dissociation of MoO(HCl)NCl* into MoONCl* and HCl* on Mo/N-terminated β-Mo2N(001) / harmonic transition-state theory on optB88-vdW//rev-vdW-DF2 (remark: the same calculation in rev-vdW-DF2 missed its lab check on barriers) / log10(k_rev/s⁻¹) at 300 °C, per site at unit coverages: 7.6
dissociation of adsorbed Cu(CH3CH(CH2)CH3) into adsorbed Cu and adsorbed CH3CH(CH2)CH3 on Al-terminated θ-CuAl2(001) / harmonic transition-state theory on optB88-vdW//rev-vdW-DF2 (remark: the same calculation in rev-vdW-DF2 missed its lab check on barriers; the surface itself rearranges) / log10(k_rev/s⁻¹) at 300 °C, per site at unit coverages: 8.1
elementary step TiBr4* + AlCl3* → AlBrCl3* + TiBr3* on the Al-terminated (110) surface of γ-TiAl / harmonic transition-state theory on RPBE//rev-vdW-DF2 (remark: may include the slab's own magnetism; close to its periodic image, so may depend on the cell's size; further bonds break past the saddle) / log10(k_rev/s⁻¹) at 300 °C, per site at unit coverages: 6.8
reaction chain-C6* → 2 CCC* on Si-terminated tetragonal WSi2(112), chain-C6: a chain of bare carbon atoms / harmonic transition-state theory on r2SCAN+rVV10//rev-vdW-DF2 (remark: the same calculation in rev-vdW-DF2 missed its lab check on barriers; the surface itself rearranges) / log10(k_rev/s⁻¹) at 300 °C, per site at unit coverages: -8.0
the reaction Ti(CH3)2Cl2* → Ti(CH3)Cl2* + CH3* on Al-terminated Al3Ti(110) / harmonic transition-state theory on r2SCAN+rVV10//rev-vdW-DF2 (remark: the same calculation in rev-vdW-DF2 missed its lab check on barriers; may include the slab's own magnetism; the saddle has no imaginary mode on a rigid slab) / log10(k_rev/s⁻¹) at 300 °C, per site at unit coverages: 9.7
CO* dissociation to C* and O* on the Ru(10-15) surface in the presence of preadsorbed oxygen (14.8 atoms/nm²), supercell area of 1.35 nm² / harmonic transition-state theory on rev-vdW-DF2 (remark: this method missed its lab check on clean surfaces' barriers; the surface itself rearranges; the layer rearranges into a higher form than its reference, and a lower one may exist; the barrier may be too high, as the path starts above the reactants' lowest state; the search may have missed a lower arrangement of the layer) / log10(k_rev/s⁻¹) at 300 °C, per site at unit coverages: 6.0
SiBr3Cl(ads) → SiBr2Cl(ads) + Br(ads) on C54-TiSi2(131) (Si/Ti termination, a < b < c) / harmonic transition-state theory on rev-vdW-DF2 (remark: this method missed its lab check on barriers; it probably has a faster way to split; no saddle, as the path falls straight to the products; a reactant or product has no intact minimum) / log10(k_rev/s⁻¹) at 300 °C, per site at unit coverages: -10.3
the reaction AlHF2* → AlHF* + F* on Mo(110) / harmonic transition-state theory on RPBE//rev-vdW-DF2 / log10(k_rev/s⁻¹) at 300 °C, per site at unit coverages: 11.8 / log10 of the fraction of gas-phase collisions with the surface that lead to reaction at 300 °C: 0.0